Computed values

Within DFT (r2SCAN), V4Mo3Ru (P4/mmm) is found to have an unscreened free-carrier plasma energy ħω_p of 6.21 eV, a position of the lowest plasmon resonance of 11.07 eV, a plasmonic quality factor −ε_1/ε_2 at 633 nm of 0.01, a percentage of solar radiation absorbed by an opaque slab of 34 %, a T_lum (film thickness 10 nm) of 14 % and a width of the hyperbolic region of 0.00 eV.
Within DFT (r2SCAN), ordered ZnGa1.5Al3.5 (P2/m) is found to have an unscreened free-carrier plasma energy ħω_p of 8.36 eV, a smallest principal Drude plasma energy ħω_p of 7.81 eV, a position of the lowest plasmon resonance of 14.72 eV, a plasmonic quality factor −ε_1/ε_2 at 633 nm of 2.0, a percentage of solar radiation absorbed by an opaque slab of 10 % and a T_lum (film thickness 10 nm) of 8 %.
Within DFT (r2SCAN), NiPdSb (P4/nmm) is found to have an unscreened free-carrier plasma energy ħω_p of 5.62 eV, a smallest principal Drude plasma energy ħω_p of 4.06 eV, a position of the lowest plasmon resonance of 15.36 eV, a plasmonic quality factor −ε_1/ε_2 at 633 nm of 0.51, a percentage of solar radiation absorbed by an opaque slab of 37 % and a T_lum (film thickness 10 nm) of 40 %.
La2PdCu3Sb4 (P-4m2) was studied in DFT (r2SCAN), where its unscreened free-carrier plasma energy ħω_p equals 4.22 eV, its smallest principal Drude plasma energy ħω_p equals 1.64 eV, its position of the lowest plasmon resonance equals 13.92 eV, its percentage of solar radiation absorbed by an opaque slab equals 43 %, its T_lum (film thickness 10 nm) equals 22 % and its width of the hyperbolic region equals 0.00 eV.
Zr2TiCu (P4/mmm) was studied in DFT (r2SCAN), where its unscreened free-carrier plasma energy ħω_p equals 3.45 eV, its smallest principal Drude plasma energy ħω_p equals 2.77 eV, its position of the lowest plasmon resonance equals 15.43 eV, its plasmonic quality factor −ε_1/ε_2 at 633 nm equals 0.62, its percentage of solar radiation absorbed by an opaque slab equals 35 % and its T_lum (film thickness 10 nm) equals 25 %.
Within DFT (r2SCAN), ordered IrGa0.5Al1.5 (Pmc2_1) is found to have an unscreened free-carrier plasma energy ħω_p of 4.68 eV, a smallest principal Drude plasma energy ħω_p of 3.27 eV, a position of the lowest plasmon resonance of 19.57 eV, a percentage of solar radiation absorbed by an opaque slab of 52 %, a T_lum (film thickness 10 nm) of 35 % and a width of the hyperbolic region of 0.12 eV.
ZrPdAgIn (F-43m) was studied in DFT (r2SCAN), where its unscreened free-carrier plasma energy ħω_p equals 3.86 eV, its position of the lowest plasmon resonance equals 12.70 eV, its interband transition threshold equals 0.33 eV, its percentage of solar radiation absorbed by an opaque slab equals 50 %, its T_lum (film thickness 10 nm) equals 35 % and its mean ε2 over 800–2500 nm (interband only, no Drude term) equals 26.
MgMnRuGa (F-43m) was studied in DFT (r2SCAN), where its unscreened free-carrier plasma energy ħω_p equals 4.35 eV, its position of the lowest plasmon resonance equals 17.51 eV, its percentage of solar radiation absorbed by an opaque slab equals 43 %, its T_lum (film thickness 10 nm) equals 21 % and its mean ε2 over 800–2500 nm (interband only, no Drude term) equals 25.
Within DFT (r2SCAN), Y8Si11 (Imm2) is found to have an unscreened free-carrier plasma energy ħω_p of 2.59 eV, a smallest principal Drude plasma energy ħω_p of 1.83 eV, a position of the lowest plasmon resonance of 15.61 eV, a percentage of solar radiation absorbed by an opaque slab of 46 %, a T_lum (film thickness 10 nm) of 23 % and a width of the hyperbolic region of 0.00 eV.
LaScSn (P4/nmm) was studied in DFT (r2SCAN), where its unscreened free-carrier plasma energy ħω_p equals 2.00 eV, its smallest principal Drude plasma energy ħω_p equals 1.71 eV, its position of the lowest plasmon resonance equals 12.75 eV, its percentage of solar radiation absorbed by an opaque slab equals 55 %, its T_lum (film thickness 10 nm) equals 26 % and its width of the hyperbolic region equals 0.00 eV.
Within DFT (r2SCAN), Mo2C (Pnnm) is found to have an unscreened free-carrier plasma energy ħω_p of 6.05 eV, a smallest principal Drude plasma energy ħω_p of 5.32 eV, a plasmonic quality factor −ε_1/ε_2 at 633 nm of 0.06, a percentage of solar radiation absorbed by an opaque slab of 37 %, a T_lum (film thickness 10 nm) of 19 % and a mean ε2 over 800–2500 nm (interband only, no Drude term) of 40.
Within DFT (r2SCAN), La2PdAg (Amm2) is found to have an unscreened free-carrier plasma energy ħω_p of 3.99 eV, a smallest principal Drude plasma energy ħω_p of 3.71 eV, a position of the lowest plasmon resonance of 10.85 eV, a plasmonic quality factor −ε_1/ε_2 at 633 nm of 0.24, a percentage of solar radiation absorbed by an opaque slab of 43 % and a T_lum (film thickness 10 nm) of 37 %.